r2SCAN with HSE06 band edges predicts that the calcium vacancy in Pt3CaO6 (space group Cmmm) (Δμ at the growth limit of lowest defect ΔHf) (remark: further charges may be stable) has a formation energy with Fermi level at valence band top (charge -2) of 2.64 eV. r2SCAN with HSE06 band edges predicts that copper-site zinc in MoCu2O4 (space group Fddd) (Δμ at the growth limit of lowest defect ΔHf) (remark: further charges may be stable) has a formation energy with Fermi level at valence band top (charge +1) of 0.46 eV, a formation energy with Fermi level at valence band top (charge 0) of 2.15 eV and a formation energy with Fermi level at valence band top (charge -1) of 3.67 eV. r2SCAN with HSE06 band edges gives silicon-site aluminum in monoclinic La2SiO5 (Δμ at the growth limit of lowest defect ΔHf) (remark: further charges may be stable) a formation energy with Fermi level at valence band top (charge +1) of 2.13 eV, a formation energy with Fermi level at valence band top (charge 0) of 1.73 eV and a formation energy with Fermi level at valence band top (charge -1) of 2.70 eV. r2SCAN with HSE06 band edges predicts that Ca vacancy in SrCa5O6 (space group C2/m) (site 4g at 0 0.33 0, in the growth that favours it most) has a formation energy with Fermi level at valence band top (charge +2) of 3.69 eV, a formation energy with Fermi level at valence band top (charge +1) of 3.71 eV, a formation energy with Fermi level at valence band top (charge -1) of 4.12 eV and a formation energy with Fermi level at valence band top (charge -2) of 5.51 eV. r2SCAN with HSE06 band edges gives La on Pb's site in cerussite (PbCO3) (space group Pnma) (in the growth that favours it most) a formation energy with Fermi level at valence band top (charge +1) of -2.89 eV and a formation energy with Fermi level at valence band top (charge -1) of 4.72 eV. r2SCAN with HSE06 band edges predicts that strontium-site lanthanum in PdZnSr2O5 (space group Cmc2_1) (4a site (0, 0.13, 0.37), in equilibrium with the host's decomposition products) (remark: further charges may be stable) has a formation energy with Fermi level at valence band top (charge +1) of -1.20 eV. r2SCAN+rVV10 with HSE06 band edges gives zinc-site lithium in ordered Cd0.8Zn0.2Te (space group R3m) (Δμ at the growth limit of lowest defect ΔHf) a formation energy with Fermi level at valence band top (charge +1) of 1.02 eV, a formation energy with Fermi level at valence band top (charge 0) of 0.61 eV and a formation energy with Fermi level at valence band top (charge -1) of 0.67 eV. r2SCAN with HSE06 band edges predicts that a hydrogen interstitial defect in La2NBr2F (space group Ibam) (Δμ at the growth limit of lowest defect ΔHf) has a formation energy with Fermi level at valence band top (charge +1) of -1.15 eV and a formation energy with Fermi level at valence band top (charge -1) of 4.46 eV. r2SCAN with HSE06 band edges gives antisite selenium on the sulfur sublattice in SnHgCu2Se3S (space group Cm) (Δμ at the growth limit of lowest defect ΔHf) (remark: Its formation energy is below zero at every Fermi level, so either the crystal takes up this defect in bulk, or a competing phase that would limit it isn't listed) a formation energy with Fermi level at valence band top (charge 0) of -0.11 eV. r2SCAN with HSE06 band edges predicts that interstitial germanium in Cu2GeSe3 (space group Cc) (Δμ at the growth limit of lowest defect ΔHf) (remark: further charges may be stable) has a formation energy with Fermi level at valence band top (charge +2) of 1.53 eV. r2SCAN with HSE06 band edges gives Nd on Zn's site in Zn2SiO4 (space group I-42d) (in the growth that favours it most) a formation energy with Fermi level at valence band top (charge +1) of -1.73 eV, a formation energy with Fermi level at valence band top (charge 0) of 2.94 eV and a formation energy with Fermi level at valence band top (charge -1) of 8.19 eV. r2SCAN with HSE06 band edges predicts that the oxygen vacancy in La2SrO4 (space group Fd-3m) (Δμ at the growth limit of lowest defect ΔHf) (remark: further charges may be stable) has a formation energy with Fermi level at valence band top (charge +2) of -6.34 eV, a formation energy with Fermi level at valence band top (charge +1) of -3.53 eV and a formation energy with Fermi level at valence band top (charge 0) of 0.59 eV.